{"formula": "HfGe2", "sg": "Cmcm", "case": "-2% uniaxial strain along [001]", "xc": "optB86b-vdW", "mean density of states in a window of roughly ±0.2 eV centred on EF [states/eV per atom]": 0.293}
{"formula": "Hf3Se5Te3W", "sg": "No. 156", "xc": "MS2", "remark": "doubtful: it includes the strain energy of another functional's geometry", "formation enthalpy [eV/atom]": -0.87}
{"formula": "N3TaTiV", "sg": "No. 143", "xc": "PET-OMat-S (machine-learned potential)", "K0 [GPa]": 270}
{"formula": "AsHfP", "sg": "No. 129", "xc": "HSE03", "mean density of states in a window of roughly ±0.2 eV centred on EF [states/eV per atom]": 0.302}
{"formula": "Cu4V3", "sg": "No. 191", "xc": "HSE06 hybrid DFT", "theoretical bandgap energy [eV]": 0.00}
{"formula": "Cd3Hg2S8Zn3", "sg": "No. 156", "case": "(0001) plane strained biaxially by -1%", "xc": "DFT (PBEsol)", "volume per atom [Å3/atom]": 22.4}
{"formula": "Cd5ZnSSe5", "sg": "R3", "xc": "HSE12s", "theoretical bandgap energy [eV]": 1.86}
{"formula": "TiNb2TaC3", "sg": "R3m", "xc": "DFT (PBEsol)", "minimum optical phonon frequency ω_min at the Γ point (imaginary modes negative) [cm-1]": 85.27}
{"formula": "Hf2Si", "sg": "No. 140", "case": "+2% strain along the [110] axis, no transverse cell relaxation", "xc": "PET-MAD-S 1.6 (machine-learned potential)", "remark": "without LO-TO splitting", "top zone-centre optical mode [cm-1]": 318}
{"formula": "GaInO4Zn", "sg": "No. 160", "case": "-3% uniaxial deformation along [11-20]", "xc": "r2SCAN meta-GGA", "E(ε) − E(0) [meV atom⁻¹]": 5.805, "uniaxial stress σ (positive in tension) [GPa]": -5.383}
{"formula": "C4CaN4S4Sn", "sg": "No. 5", "case": "same cell size and shape as CaPbC4N4S4", "xc": "DSH", "theoretical bandgap energy [eV]": 4.35}
{"formula": "Hf2PtTa3", "sg": "No. 166", "xc": "rev-vdW-DF2", "volume per atom [Å3/atom]": 19.1}
{"formula": "Ga5Rh4Ru", "sg": "No. 123", "case": "same cell size and shape as RuRh4Al5", "xc": "HSEsol", "theoretical bandgap energy [eV]": 0.00}
{"formula": "Ba2O6PbZr", "sg": "No. 225", "case": "+0.5% uniaxial deformation along [111]", "xc": "DFT (PBEsol)", "E(ε) − E(0) [meV atom⁻¹]": 0.213, "uniaxial stress σ (positive in tension) [GPa]": 0.905}
{"formula": "YPt2Al3", "sg": "P6/mmm", "xc": "SOGGA", "formation enthalpy [eV/atom]": -0.99}
{"formula": "TiCo2Ga", "sg": "Fm-3m", "case": "+1.5% biaxial strain in the (001) plane", "xc": "r2SCAN meta-GGA", "density ρ [g/cm^3]": 7.926, "average nearest-neighbor distance ⟨dNN⟩ [Å]": 2.521, "minimum distance from Co to its nearest neighbors [Å]": 2.521, "distance from Co to its farthest first-shell neighbor [Å]": 2.521, "strain component in the direction normal to (001) [%]": -1.432}
{"formula": "Cl6Na2PbSr", "sg": "No. 146", "xc": "HSE06 hybrid DFT", "theoretical bandgap energy [eV]": 5.35}
{"formula": "Al2W5", "sg": "No. 166", "xc": "DFT-LDA", "theoretical bandgap energy [eV]": 0.00}
{"formula": "CsK2AgO2", "sg": "I4/mmm", "xc": "PET-OMat-S (machine-learned potential)", "stiffness matrix element C44 [GPa]": 3.07, "Voigt-Reuss-Hill Poisson ratio ν_VRH": 0.370, "longitudinal sound speed in the polycrystalline material [km/s]": 3.103, "shear sound speed (polycrystalline) [km/s]": 1.411, "ΘD (elastic) [K]": 162.0}
{"formula": "Ag3CuZn4", "sg": "No. 123", "xc": "HSE06 hybrid DFT", "mean density of states in a window of roughly ±0.2 eV centred on EF [states/eV per atom]": 0.216}
{"formula": "ZrW2SSe5", "sg": "P3m1", "xc": "MS-PBEl", "remark": "doubtful: it includes the strain energy of another functional's geometry", "formation enthalpy [eV/atom]": -0.54}
{"formula": "FeMn5", "sg": "No. 189", "xc": "r2SCAN meta-GGA", "lattice parameter a [Å]": 4.255, "c-axis length [Å]": 3.942, "density ρ [g/cm^3]": 8.878, "average nearest-neighbor distance ⟨dNN⟩ [Å]": 2.426, "minimum distance from Fe to its nearest neighbors [Å]": 2.424, "distance from Fe to its farthest first-shell neighbor [Å]": 2.457}
{"formula": "Cs2MgPbTe4", "sg": "No. 121", "xc": "DFT (PBEsol)", "theoretical bandgap energy [eV]": 0.25}
{"formula": "Cs2F6GaRb", "sg": "No. 12", "xc": "DFT (PBEsol)", "electron effective mass [m₀]": 0.45}